Computed values

crystal & space group & system & method & result \\
\hline
VPtNi & Imm2 & +1% axial strain in the [100] direction & DFT-PBEsol & longest distance from V to its first shell of neighbours 2.721 Å; mean transverse strain -0.307 % \\
hexagonal lanthanum sesquioxide & - & - & DFT-PBE & elastic constant C33 129.5 GPa; elastic constant C44 56.31 GPa \\